DFT results

amorphous Co73B20Zr7 | r²SCAN (remark: a learned potential made the glass; the density missed its lab check) | mean coordination by solid-angle shells: 12.075 | mean bond length by solid-angle shells: 2.452 Å
film of I4/m Ba2CaWO6(101) on R-3m GeSb2Te4(0001) | r2SCAN+rVV10 with HSE06 band edges (remark: this method missed its lab check) | VBM of Ba2CaWO6 relative to GeSb2Te4: -0.35 eV | CBM of Ba2CaWO6 relative to GeSb2Te4: 3.77 eV
Cu2Cr3HfSe8 (R-3m) | r2SCAN with spin–orbit coupling | magnetic anisotropy constant K: -0.14 MJ/m³ | MCA energy: -0.084 meV per magnetic atom
Mg2VN3 (Cmc21), S on N's site, site 8b at 0.15 0.18 0.58, in the growth that favours it most | r2SCAN with HSE06 band edges (remark: further charges may be stable) | defect formation energy at the valence band maximum (q = +1): -0.33 eV
VZrTe4 (P2/m, #10) | r2SCAN with spin–orbit coupling | magnetic anisotropy constant K: 0.069 MJ/m³ | MCA energy: 0.073 meV per magnetic atom
CuIrRhZr (Pmmm, #47), recoil-free γ-ray resonance absorption by iridium-193 | r²SCAN | iridium quadrupole splitting Δ: -2.29 mm/s | electric field gradient Vzz at Ir: -14.2 ×10²¹ V/m² | asymmetry parameter η of the Ir EFG tensor: 0.53
SrCa2Zn (Immm) | r²SCAN | asymmetry parameter η of the Sr EFG tensor: 0.39 | electric field gradient Vzz at Ca: 1.59 ×10²¹ V/m² | asymmetry parameter η of the Ca EFG tensor: 0.07
AlInCaF6 (P312, #149) | r²SCAN (remark: signs depend on the cell's orientation) | linear electrooptic coefficient r22 (electronic only): -0.59 pm/V | linear electrooptic coefficient r41 (electronic only): 0.00 pm/V
lanthanum fluoride (P63/mmc, #194), electrons in the conduction band | HSE06 with spin–orbit coupling (remark: The electrons are so heavy that they may hop rather than move in bands, which the calculation assumes) | maximum power factor divided by relaxation time at 900 K: 3.8 ×10¹⁰ W/(m K² s)
monoclinic HfO2 (P21/c), Bi on Hf's site | r2SCAN with HSE06 band edges (remark: further charges may be stable) | zero-phonon energy for electron capture at a centre of charge +1: 3.62 eV | relaxation energy E_rel (electron capture, initial charge +1): 0.96 eV | average phonon energy for electron capture in charge state +1: 77 meV | lower bound to the Huang-Rhys S factor for electron capture at a centre in charge state +1: 12.6 | configuration-coordinate crossing-point barrier for electron capture by the +1 charge state: 1.83 eV | peak emission energy Eem for electron capture at charge +1 (if radiative): 2.65 eV
Zn4Au4Ag (I4/m, #87), recoil-free γ-ray resonance absorption by gold-197 | r²SCAN | gold quadrupole splitting Δ: 0.55 mm/s | electric field gradient Vzz at Au: 5.02 ×10²¹ V/m² | asymmetry parameter η of the Au EFG tensor: 0.40
Sc3NiZn (Cmcm) | r²SCAN | number of electrons outside the atoms per formula unit: 0.19
OsTl2Br6 (I4/mmm, #139) | r2SCAN+rVV10 | electric field gradient Vzz at Os: 32.8 ×10²¹ V/m² | asymmetry parameter η of the Os EFG tensor: 0.00 | magnitude of the Os quadrupole coupling constant: 683 MHz | Os NQR frequency ν_NQR (highest line): 341 MHz
BiPdBa3 (P21/m, #11) | r2SCAN+rVV10 | resistivity × MFP, worst axis: 658 ×10⁻¹⁶ Ω m²
Ag3RuBr2F6 (C2/m) | r2SCAN with spin–orbit coupling | orbital contribution to the Ru magnetic moment with spins oriented along [−0.13 0 1]: -0.015 μ_B | orbital magnetic moment of ruthenium with spins along the b axis: -0.004 μ_B
Co4FeMn5 (P4/mmm, #123) | r2SCAN with spin–orbit coupling | magnetic anisotropy constant K: -0.16 MJ/m³ | MCA energy: -0.012 meV per magnetic atom
Ti3VFe2 (P4/mmm) | r²SCAN | normalized first moment of the occupied Ti 3d projected density of states about EF: -1.87 eV | normalized first moment of the occupied V 3d projected density of states about EF: -1.59 eV | normalized first moment of the occupied Fe 3d projected density of states about EF: -1.85 eV
Mg2BaLi2Ge2 (R-3m, #166), hole transport | r2SCAN with spin–orbit coupling (remark: The undoped crystal's own electrons and holes change the coefficient by 10 μV/K or more up to 10²⁰ per cm³ at 300 K, up to 10²⁰ at 600 K and up to 10²⁰ at 900 K, and the second set's often at heavier doping and lower temperature too. Those values, of which some even have their sign reversed, hang on the overlap, and on giving electrons and holes the same relaxation time. r2SCAN can close a real gap. HSE06 gives these bands no gap) | Seebeck coefficient S at T = 900 K and doping concentration 1e+20 cm⁻³: -2 μV/K
Ba3CoC3N3 (P63/m, #176) | HSE06 with spin–orbit coupling | electrical conductivity per relaxation time σ/τ of the undoped material at 600 K: 0.00010 ×10¹⁸ per Ω m s | electrical conductivity per relaxation time σ/τ of the undoped material at 900 K: 0.0075 ×10¹⁸ per Ω m s
BaIrAl6 (P4/mmm) | r²SCAN | magnitude of the Ir quadrupole coupling constant: 152 MHz | Ir NQR frequency ν_NQR (highest line): 76.2 MHz
AuPd6V2 (C2/m, #12) | r²SCAN | magnitude of the Au quadrupole coupling constant: 222 MHz | Au NQR frequency ν_NQR (highest line): 113 MHz
černýite (copper cadmium tin sulfide), F_{S} | HSE06 | (+/−) transition level above the valence band: 0.93 eV | (+/−) transition level below the conduction band: 0.28 eV
Ca2Ni2Ir (C2/c), 193Ir Mössbauer spectrum | r²SCAN | iridium quadrupole splitting Δ: -1.61 mm/s | electric field gradient Vzz at Ir: -10.3 ×10²¹ V/m² | asymmetry parameter η of the Ir EFG tensor: 0.36
SrAlCmO4 (I4mm) | r2SCAN with spin–orbit coupling | magnetic anisotropy constant K: 1.49 MJ/m³ | MCA energy: 0.80 meV per magnetic atom